Simulation summary

baddeleyite (ZrO2), v_{O}–Sr_{Zr} complex, charge -1, spin 1/2, on the O site with 3 Zr at a mean 2.09 Å, about C1 symmetry, nucleus: Zr with 6 O at 2.07 to 2.18 Å, with the most spin by PBEsol on HSE06 geometries (remark: hardly checked against measurements for such a metal; the orbital term is left out, and may be large; the isotropic part lacks core polarization) → axial ⁹¹Zr hyperfine coupling b (A∥ = a + 2b) -14.8 MHz
Hf1 O4 Zr1 (#7), v_{O}–Ga_{Hf} complex, polar orthorhombic phase, Hf and Zr in alternate (001) planes, charge -2, spin 1/2, on the O site with 2 Hf and 1 Zr at a mean 2.11 Å, about C1 symmetry, nucleus: Zr with 7 O at 2.04 to 2.25 Å, 3.52 Å from the atom with the most spin by PBEsol on HSE06 geometries (remark: hardly checked against measurements for such a metal; the orbital term is left out, and may be large; the isotropic part lacks core polarization) → axial ⁹¹Zr hyperfine coupling b (A∥ = a + 2b) -0.96 MHz